{"compound": "CH2CHCH adsorbed on Ni(111)", "method": "rev-vdW-DF2", "shortest bond from adsorbate C to surface Ni [Å]": 1.91, "shortest bond from adsorbate H to surface Ni [Å]": 1.81, "longest C-H bond length within the adsorbate [Å]": 1.14, "longest C-C bond length within the adsorbate [Å]": 1.46}